Calculated properties

We ran r2SCAN on HSE06 geometries on a Hf self-interstitial in m-HfO2 (charge +3, spin 1/2, about C1 symmetry, nucleus: O with 4 Hf at 2.02 to 2.23 Å, 2.02 Å from the atom with the most spin) (remark: in a test radical the isotropic part was over 25% off the all-electron value) and found that its isotropic hyperfine interaction with the oxygen-17 nucleus is -3.57 MHz and its b(¹⁷O) in A∥ = a + 2b is -3.77 MHz.
When the Fe interstitial in alpha-quartz SiO2 (charge +2, spin 2, about C1 symmetry, nucleus: O with 2 Si at 1.66 to 1.67 Å and 1 Fe at 2.25 Å, 2.25 Å from the atom with the most spin) is calculated with DD-PBE0 on HSE06 geometries, the isotropic hyperfine interaction with the oxygen-17 nucleus is -7.49 MHz, the b(¹⁷O) in A∥ = a + 2b is -1.73 MHz and the net unpaired spin inside the atomic Voronoi polyhedron is 0.032 electrons.
We ran DD-PBE0 on HSE06 geometries on the N interstitial in alpha-Al2O3 (charge 0, spin 1/2, about C1 symmetry, nucleus: O with 4 Al at 1.83 to 2.08 Å, 2.35 Å from the atom with the most spin) and found that its isotropic hyperfine interaction with the oxygen-17 nucleus is -16.4 MHz, its b(¹⁷O) in A∥ = a + 2b is -5.29 MHz and its net unpaired spin inside the atomic Voronoi polyhedron is 0.028 electrons.